Crystal & Space group & Theory & Result \\
\hline
CaZn$_{2}$AlSi (112) & No. 107 & r2SCAN & adsorption energy of whole CH4 in r2SCAN -0.11 eV \\
HfTiNbC$_{3}$ & No. 44 & r2SCAN & shear modulus 204 GPa; Young's modulus 490 GPa \\